MoW5Ir4Ni2 (Cm), +2.4% biaxial strain in the (001) plane; DFT-HSE06; density of states within about 0.4 eV of the Fermi energy 0.558 states/eV per atom